With DFT (PBEsol), we obtain for Sc2Al3BN6 in R3 (+2% biaxial strain in the (0001) plane) an elastic strain energy of 7.147 meV atom⁻¹ and a mean in-plane stress σ∥ (positive = tensile) of 5.329 GPa.

With PET-MAD-S 1.6+D3(BJ) (machine-learned potential), we obtain for trigonal ZrSnS2Se2 in P3m1, No. 156 ((0001)-plane biaxial strain: +2.4%) an elastic strain energy of 12.91 meV atom⁻¹ and a mean in-plane stress σ∥ (positive = tensile) of 3.383 GPa.

Calculations on trigonal Ti2ZrSe5Te in P3m1, No. 156 ((0001)-plane biaxial strain: +3%) with rev-vdW-DF2 yield an elastic strain energy of 13.23 meV atom⁻¹ and a mean in-plane stress σ∥ (positive = tensile) of 3.059 GPa.

Calculations on tetragonal platinum boride (PtB) in I4/mmm, No. 139 (sheared by +1.8% between the [110] and [001] axes) with PET-OMat-S (machine-learned potential) yield an elastic strain energy of 0.720 meV atom⁻¹ and a shear component of the stress tensor of 0.928 GPa.

Calculations on monoclinic Sc6Mn3AlGa2C3 in C2/m, No. 12 (uniaxial strain ε = -0.8% along [100]) with MACE-MPA-0 (machine-learned potential) yield an elastic strain energy of 0.410 meV atom⁻¹ and a uniaxial stress (tension positive) of -1.083 GPa.

Calculations on tetragonal Cu-Au-Sn compound CuAuSn in I4/mmm, No. 139 ((001)-plane biaxial strain: +3%) with DFT-LDA (remark: doubtful) yield an elastic strain energy of 9.878 meV atom⁻¹.

With r2SCAN meta-GGA, we obtain for orthorhombic LiAgCu4Ga2S8 in Amm2, No. 38 (+2% equibiaxial strain in (010), other strain components zero) (remark: doubtful) an elastic strain energy of 6.898 meV atom⁻¹.

With MACE-MPA-0 (machine-learned potential), we obtain for cubic iron germanide (Fe3Ge) in Pm-3m, No. 221 (uniaxial strain ε = +1% along [001]) an elastic strain energy of 0.323 meV atom⁻¹ and a uniaxial stress (tension positive) of 0.856 GPa.

Calculations on trigonal Rb3Cs3Cd6AsP5 in P31m, No. 157 (uniaxial strain ε = -0.75% along [1-100]) with r2SCAN meta-GGA yield an elastic strain energy of 0.479 meV atom⁻¹ and a uniaxial stress (tension positive) of -0.560 GPa.

With SevenNet-0 (machine-learned potential), we obtain for orthorhombic V-Cu-Ag compound V6Cu3Ag in Amm2, No. 38 ((100)-plane biaxial strain: -2%) (remark: doubtful: it relaxed to a cell whose proportions differ from the given one's by over 8%) an elastic strain energy of 8.342 meV atom⁻¹ and a mean in-plane stress σ∥ (positive = tensile) of -5.127 GPa.

With EAM (force field), we obtain for cubic Mo-Fe-Au compound MoFe4Au in F-43m, No. 216 (+2% equibiaxial strain in (001), other strain components zero) an elastic strain energy of 14.29 meV atom⁻¹ and a mean in-plane stress σ∥ (positive = tensile) of 8.381 GPa.

With GFN1-xTB (tight binding), we obtain for monoclinic Bi3SbSeTe5 in Pm, No. 6 (+1% equibiaxial strain in (001), other strain components zero) an elastic strain energy of 1.802 meV atom⁻¹ and a mean in-plane stress σ∥ (positive = tensile) of 0.953 GPa.

With MACE-MPA-0 (machine-learned potential), we obtain for tetragonal strontium lead molybdenum oxide (SrPbMo2O8) in I-4, No. 82 (+1.6% [001] uniaxial strain, lateral dimensions fixed) an elastic strain energy of 1.150 meV atom⁻¹ and a uniaxial stress (tension positive) of 1.484 GPa.

Calculations on monoclinic yttrium scandium aluminum nitride (YSc2AlN4) in C2/m, No. 12 (+2% equibiaxial strain in (010), other strain components zero) with MACE-MPA-0 (machine-learned potential) yield an elastic strain energy of 12.40 meV atom⁻¹ and a mean in-plane stress σ∥ (positive = tensile) of 8.156 GPa.

Calculations on In3Ga4P3Sb4 in R3m (+0.75% uniaxial strain along [0001]) with BEEF-vdW yield an elastic strain energy of 0.403 meV atom⁻¹ and a uniaxial stress (tension positive) of 0.644 GPa.

With rev-vdW-DF2, we obtain for rhombohedral CB4Cl6O in R3m, No. 160 (sheared by +1.5% between the [0001] and [11-20] axes) an elastic strain energy of 0.062 meV atom⁻¹ and a shear component of the stress tensor of 0.062 GPa.

Calculations on cubic Zr-Ru-Co compound ZrRuCo4 in F-43m, No. 216 (+2% equibiaxial strain in (001), other strain components zero) with DFT (PBEsol) (remark: doubtful) yield an elastic strain energy of 14.33 meV atom⁻¹.

With PET-OMAD-S (machine-learned potential), we obtain for delafossite PdCoO2 in R-3m, No. 166 (sheared by +3% between the [1-100] and [0001] axes) an elastic strain energy of 1.521 meV atom⁻¹ and a shear component of the stress tensor of 1.660 GPa.

With DFT (PBEsol), we obtain for orthorhombic zirconium tantalum niobium germanide (Zr2TaNbGe2) in Immm, No. 71 ((001)-plane biaxial strain: +2.4%) an elastic strain energy of 20.47 meV atom⁻¹ and a mean in-plane stress σ∥ (positive = tensile) of 7.202 GPa.

Calculations on tetragonal iron gallium oxide (FeGaO4) in I41md, No. 109 (+1.6% equibiaxial strain in (001), other strain components zero) with r2SCAN meta-GGA (remark: doubtful) yield an elastic strain energy of 6.592 meV atom⁻¹.

Calculations on L12 Pd3Sn ((111)-plane biaxial strain: -1.5%) with DFT-LDA yield an elastic strain energy of 7.687 meV atom⁻¹ and a mean in-plane stress σ∥ (positive = tensile) of -5.513 GPa.

With PET-OMAD-S (machine-learned potential), we obtain for In3Ga3P2As4 in P3m1 (+2.4% biaxial strain in the (11-20) plane) an elastic strain energy of 10.57 meV atom⁻¹ and a mean in-plane stress σ∥ (positive = tensile) of 2.815 GPa.

With SevenNet-l3i5 (machine-learned potential), we obtain for tetragonal Sr3Cu2Fe2O5S2 in I4/mmm, No. 139 ((001)-plane biaxial strain: +1%) an elastic strain energy of 1.701 meV atom⁻¹ and a mean in-plane stress σ∥ (positive = tensile) of 1.815 GPa.

With AM05, we obtain for YBO2Se in Cmc21 (-1.2% uniaxial strain along [010]) an elastic strain energy of 0.541 meV atom⁻¹ and a uniaxial stress (tension positive) of -0.750 GPa.